Within optB86b-vdW, Ca<sub>2</sub>Ag<sub>2</sub>ZnNi<sub>7</sub> in Pm is found to have an average DOS within approximately ±0.4 eV of the Fermi level of 1.040 states/eV per atom.
TiNb2MoS8 in Imm2 (at 1 GPa) was studied in LDA, where its average DOS within approximately ±0.4 eV of the Fermi level equals 0.656 states/eV per atom.
Sc<sub>3</sub>Co<sub>2</sub>Zn in P4/mmm (FM) was studied in AM05, where its average DOS within approximately ±0.4 eV of the Fermi level equals 0.631 states/eV per atom, its spin polarization near E<sub>F</sub> equals 3.28 % and its maximum atom-resolved spin moment equals 0.257 μB.
HfZr<sub>2</sub>CrN<sub>4</sub> in C2 was studied in GGA-PBEsol, where its average DOS within approximately ±0.4 eV of the Fermi level equals 0.386 states/eV per atom, its spin polarization near E<sub>F</sub> equals 10.19 % and its maximum atom-resolved spin moment equals 2.278 μB.
Within WC, Ni<sub>8</sub>AuCoSn<sub>2</sub> in P3m1 is found to have an average DOS within approximately ±0.4 eV of the Fermi level of 1.182 states/eV per atom, a spin polarization near E<sub>F</sub> of -30.40 % and a maximum atom-resolved spin moment of 1.578 μB.
Within r²SCAN, ordered FeSn<sub>1.25</sub>Si<sub>0.75</sub> in C2 (fixed Fe<sub>4</sub>Si<sub>3</sub>Ge<sub>5</sub> cell) (remark: doubtful: the average over energy may be far from the value at the Fermi level itself, and can even change the other way) is found to have an average DOS within approximately ±0.4 eV of the Fermi level of 0.242 states/eV per atom.
Li<sub>14</sub>MnCuO<sub>9</sub> in P3 ((0001) in-plane biaxial strain of +1%) was studied in r²SCAN (remark: doubtful: the run may have ended in a false, metastable or unconverged electronic or spin state), where its average DOS within approximately ±0.4 eV of the Fermi level equals 0.289 states/eV per atom, its spin polarization near E<sub>F</sub> equals -8.16 %, its maximum atom-resolved spin moment equals 3.592 μB and its ΔE vs. the undeformed cell equals 0.894 meV atom⁻¹.
Co<sub>3</sub>Pt<sub>4</sub>Cu<sub>5</sub> in P3m1 was studied in HSE (remark: doubtful: the cell isn't fully relaxed), where its average DOS within approximately ±0.4 eV of the Fermi level equals 0.402 states/eV per atom, its spin polarization near E<sub>F</sub> equals -10.14 % and its maximum atom-resolved spin moment equals 2.284 μB.